DFT results

At the r²SCAN molecular dynamics level, one impact of a neutral 25 eV Ar atom on fluorinated m-HfO₂(1̄11) holding 18.3 F/nm², after 4.6/nm² exchanges of O for 2 F (at normal incidence onto a 0 K slab, aimed 0.1 Å from the highest Hf, flight line 1.35 Å from F (height 1.2 Å above the top) and 1.67 Å from F (height 1.0 Å above the top)) (remark: not checked against measurements; one trajectory, not a mean) shows a number of the slab's bonds left broken between the atoms that remain, after relaxing of 2 and a post-relaxation number of new bonds between the remaining slab atoms of 4.
According to RPBE molecular dynamics, one impact of a neutral 50 eV Ar atom on monolayer of WS2 (incident along the normal, aimed at a point 0.1 Å from the highest atom, which is S, on a line that passes 0.10 Å from S at the top and 1.73 Å from W 1.6 Å below the top, slab at 0 K) (remark: not checked against measurements; one trajectory, not a mean) has a number of the slab's bonds left broken between the atoms that remain, after relaxing of 0.00.
According to r²SCAN molecular dynamics, one impact of a neutral 25 eV Xe atom on GaN(0001) carrying 3 Cl per 4 outermost Ga (impinging normally, impact parameters 1.42 Å (Cl, 1.8 Å above the top) and 0.16 Å (Ga, 0.1 Å below the top), slab 0 K) (remark: not checked against measurements; one trajectory, not a mean) has a number of the slab's bonds left broken between the atoms that remain, after relaxing of 6 and a post-relaxation number of new bonds between the remaining slab atoms of 8.